formula & symmetry & case & functional & remark & surface energy [J/m²] \\
\hline
O$_{2}$Te & No. 92 & (111) surface plane & r2SCAN+rVV10 & - & 0.5 \\
NaTaTe2 & P21/m & (011) surface & r2SCAN+rVV10 & perhaps lowered by a distortion & 0.5 \\